Computed values

Q: What does BEEF-vdW give for the (110) surface plane of FeRhAl2 intermetallic in P4/mmm (8.2 Å film)?
A: The density of states within about 0.2 eV of the Fermi level is 0.637 states/eV per atom, the spin polarisation near the Fermi level is -32.01 % and the largest spin moment on one atom is 2.147 μB.

Task: estimate the HSE12s result for the (010) surface plane of yttrium silicide (Y3Si) in Pnma (9.0 Å film).
Answer: density of states within about 0.2 eV of the Fermi level 0.893 states/eV per atom

Task: estimate the DFT (r2SCAN) result for PdAu4In intermetallic in C2/m.
Answer: density of states within about 0.2 eV of the Fermi level 0.291 states/eV per atom

Task: estimate the hybrid DFT (HSE06) result for ZrAuZn2 intermetallic in F-43m.
Answer: density of states within about 0.2 eV of the Fermi level 0.302 states/eV per atom and mean Fermi velocity 7.658 10⁵ m/s

Task: estimate the DFT-PBEsol result for BaPtGa3 intermetallic in I4mm.
Answer: density of states within about 0.2 eV of the Fermi level 0.493 states/eV per atom, shear modulus (Hill average) 31.59 GPa, Young's modulus (Hill average) 82.79 GPa, elastic constant C11 111.4 GPa, elastic constant C12 38.88 GPa and elastic constant C13 60.44 GPa

Q: What does rev-vdW-DF2 give for the (100) surface of YRh2Zn2 in P4/mbm (18.0 Å film)?
A: The density of states within about 0.2 eV of the Fermi level is 0.399 states/eV per atom.

Q: What does optB88-vdW give for the (010) surface plane of yttrium cobalt bromide (Y6CoBr10) in P-1 (8.0 Å film)?
A: The density of states within about 0.2 eV of the Fermi level is 0.355 states/eV per atom and the largest spin moment on one atom is 0.000 μB.

Q: What does DFT-PBEsol give for the (001) surface of Hf2NiC in Cmcm (10.1 Å film)?
A: The density of states within about 0.2 eV of the Fermi level is 0.642 states/eV per atom.

Task: estimate the r2SCAN+SOC result for the (10-10) surface plane of YbZnSn intermetallic in P63mc (4.0 Å film) (remark: doubtful).
Answer: density of states within about 0.2 eV of the Fermi level 4.193 states/eV per atom

Q: What does HISS give for a (100) slab of SrMg2PtGa intermetallic (about 9 Å thick)?
A: The density of states within about 0.2 eV of the Fermi level is 0.437 states/eV per atom.

Q: What does DFT-PBEsol give for a (101) slab of V8Pt intermetallic (about 11 Å thick ({310} on the underlying cubic axes), with Cr for the outermost V)?
A: The density of states within about 0.2 eV of the Fermi level is 1.113 states/eV per atom, the spin polarisation near the Fermi level is 2.25 % and the largest spin moment on one atom is 1.500 μB.

Q: What does hybrid DFT (HSE06) give for PdAu6In2 intermetallic in C2/m?
A: The density of states within about 0.2 eV of the Fermi level is 0.241 states/eV per atom.

Task: estimate the vdW-DF-cx result for the (11-20) surface plane of AuCu5Sn6 intermetallic in R-3 (10.8 Å film).
Answer: density of states within about 0.2 eV of the Fermi level 0.439 states/eV per atom

Task: estimate the DFT (r2SCAN) result for a (11-20)-oriented Y2Cu2GeSn surface in P3m1 (8.7 Å film) (remark: doubtful).
Answer: density of states within about 0.2 eV of the Fermi level 0.333 states/eV per atom

Task: estimate the hybrid DFT (HSE06) result for the (010) surface plane of TiNiCu2 intermetallic in P21/m (5.6 Å film).
Answer: density of states within about 0.2 eV of the Fermi level 0.529 states/eV per atom

Q: What does vdW-DF2 give for Ag2Al in C2/c?
A: The density of states within about 0.2 eV of the Fermi level is 0.302 states/eV per atom.